Calculated properties

* bare Ir(111), ordered monolayer of the phosphonic acid C18H39O3P (R-PO(OH)2 → RPO3H* + ½ H2, R = octadecyl), 4.49 molecules per nm², 2 per cell: optB88-vdW on rev-vdW-DF2 geometries (remark: not checked against measurements; noisy by about 0.05 eV) work function of the uncoated surface 5.77 eV